Tl2WCl4Br2 (110) (space group C2/m), 11.4 Å thick | PBEsol | mean nearest-neighbour (NN) spacing: 2.570 Å | vertical distance between the film's topmost and bottommost nuclei: 8.680 Å | closest atom–atom distance: 2.337 Å
YAu2Ga2 (100) (space group P4/nmm), 10.6 Å thick | HSE06 | density of states N(E) averaged over approximately EF ± 0.2 eV: 0.408 states/eV per atom
RbInP (space group C2/m), (010) surface, 4.2 Å film | optB88-vdW | ionization potential: 2.16 eV
Nb4Au (space group C2/m) | PET-MAD-S 1.6 (machine-learned potential) | atomic volume: 18.0 Å3/atom
BaAu2GaSi (space group P4/nmm), (100) surface, 6.8 Å film | PBEsol | density of states N(E) averaged over approximately EF ± 0.2 eV: 0.630 states/eV per atom
Sc6BSe5 (space group C2/m), S replacing Se (SSe) (site 3 of 3), 1-in-15 replacement | HSE06 | density of states N(E) averaged over approximately EF ± 0.4 eV: 0.357 states/eV per atom
Ti4Ni2O (space group Fd-3m), Hf substituting for Ti (16-fold site), 1 in 16 | HSE06 | density of states N(E) averaged over approximately EF ± 0.4 eV: 0.346 states/eV per atom | spin polarization near the Fermi level: 21.96 % | total spin moment ms of the cell: 13.26 μ_B | highest spin moment of any atom: 0.614 μ_B
MgSc2GeO6 (space group R3), Sb replacing Ge (SbGe), 25% Sb doping | GAM | total spin moment ms of the cell: 0.999 μ_B | highest spin moment of any atom: 0.252 μ_B